formula  symmetry  system  functional  calculated band gap [eV]
FrRbCuAgTe2  C2/m, No. 12  -  HSEsol  1.23
FePd  I4_1/amd, No. 141  biaxial ε∥ = +1%, (001) plane  HSE  0.00
Mg3CdS4  P-43m, No. 215  -  HSEsol  3.73
TlGaPAs  R3m  -  HSE  0.00